Compound & Symmetry & System & Functional & Remark & Result \\
\hline
calcium palladium arsenide (Ca$_{2}$Pd$_{6}$As$_{3}$) & P31m & cadmium on the calcium site (Cd$_\text{Ca}$), 1 of 6 replaced & BEEF-vdW & - & DOS near E$_{F}$ (about ±0.4 eV) 0.374 states/eV per atom \\
lanthanum aluminum oxide (La$_{6}$Al$_{2}$O) & Fm$\bar{3}$m & neutral lanthanum-on-aluminum antisite (La$_\text{Al}$), vs. pure elements, 36 atoms/cell & DFT-PBEsol & - & defect formation energy 1.49 eV \\
As$_{2}$OSe$_{2}$ & C2/m & - & PBEsol+D3(BJ) & doubtful: it includes the strain energy of another functional's geometry & ΔE$_{f}$ -0.37 eV per atom \\
Tm-Au compound TmAu$_{2}$ & I4/mmm & (0 0 1) slab, 9.0 Å thick layer & SevenNet-l3i5 (machine-learned potential) & - & E$_{surf}$ 0.87 J/m2 \\